Simulation summary

Compound  Space group  System  Functional  Result
CrTi6C4Al  P-6m2  -0.5% biaxial strain in the (0001) plane  PBE  electronic DOS in a window of about ±0.4 eV centered on the Fermi energy 0.443 states/eV per atom; near-E$_{F}$ spin polarization 6.47 %; largest on-site spin moment 2.511 μB; E$_{strained}$ − E$_{unstrained}$ 0.839 meV/atom; mean in-plane normal stress in the tension-positive convention -1.952 GPa
orthorhombic HfCo$_{5}$NiGe$_{6}$  Cmm2, no. 35  under an applied pressure of 15 GPa  vdW-DF-cx  electronic DOS in a window of about ±0.4 eV centered on the Fermi energy 0.666 states/eV per atom; largest on-site spin moment 0.001 μB
tetragonal Pb$_{2}$HfZrO$_{6}$  I4mm, no. 107  -  r²SCAN  effective mass of electrons 0.33 m_e
trigonal WCrS$_{2}$Se$_{2}$  P3m1, no. 156  under biaxial strain of -1% in the (0001) plane  HSE06  calculated direct band gap 1.050 eV